DFT results

harmonic transition-state theory on RPBE//rev-vdW-DF2 gives Rh(CH2CHCH2)3* dissociation to Rh(CH2CHCH2)2(CH2CHCH)* + H* at the (211) surface of rhodium (remark: it probably has a faster way to split) a log10 of the forward rate coefficient in s⁻¹ at 200 °C of 7.2, a log10 of the forward rate coefficient in s⁻¹ at 300 °C of 8.1, a log10 of the forward rate coefficient in s⁻¹ at 400 °C of 8.9, a log10 of the reverse rate constant in s⁻¹ at 300 °C, per site at unit coverages of 4.1 and a base-10 logarithm of the reactive sticking coefficient at 300 °C of 0.0.